Simulation summary

WC gives MgGaAlS3Se [No. 8] (remark: doubtful: it includes the strain energy of another functional's geometry) a formation energy of -1.0 eV per atom. r2SCAN predicts that MnRuCoGa [R3m] (remark: doubtful) has a formation energy of -0.3 eV per atom. MS1 gives Rh3CuAl4 [No. 123] a formation energy of -1.0 eV per atom. SevenNet-0+D3(BJ) (machine-learned potential) gives TiO2 [No. 180] (starting from the P3221 structure) a formation energy of -3.0 eV per atom. Measurements on TiO2 (phase not stated) find a formation enthalpy of -944.7 kJ/mol (298 K). r2SCAN predicts that CoPdAu2Sn4 [C2/m] has a formation energy of -0.2 eV per atom. OFR2 predicts that Al2Au2Sn [No. 156] (remark: doubtful: it includes the strain energy of another functional's geometry) has a formation energy of -0.1 eV per atom. r2SCAN gives Pd6NiSn [No. 123] a formation energy of -0.2 eV per atom. LDA gives GaBiV2O8 [No. 2] (remark: doubtful: it includes the strain energy of another functional's geometry) a formation energy of -2.3 eV per atom. PBEsol predicts that La3CuZrS7 [No. 173] has a formation energy of -1.8 eV per atom. SCAN predicts that Mg2In2O5 [No. 194] has a formation energy of -2.3 eV per atom. RPA@r²SCAN gives MgGe2 [P6/mmm] (remark: doubtful: it includes the strain energy of another functional's geometry) a formation energy of 0.2 eV per atom. PBEsol predicts that Y4GeBiSe2 [No. 74] (Imma chemical order, 62% hetero-pairs) has a formation energy of -1.4 eV per atom. LDA gives Hf3Br2Cl4 [No. 156] (remark: doubtful: it includes the strain energy of another functional's geometry) a formation energy of -1.9 eV per atom. r²SCAN+D3(BJ) predicts that C23H12F3NO6Te4 [No. 2] (remark: doubtful: it includes the strain energy of another functional's geometry) has a formation energy of -0.3 eV per atom. LDA predicts that CsVF6 [F-43m] has a formation energy of -3.2 eV per atom. HSE06 predicts that Cs2IrF6 [P-3m1] has a formation energy of -2.3 eV per atom.